First-principles data

silicon, (C_Si + Pt_Si) complex, charge -1, spin 1/2, about Cs symmetry, nucleus: Si with 4 Si at 2.35 to 2.39 Å, 5.44 Å from the atom with the most spin; PBEsol on HSE06 geometries; N↑ − N↓ in the atom's Voronoi cell 0.015 electrons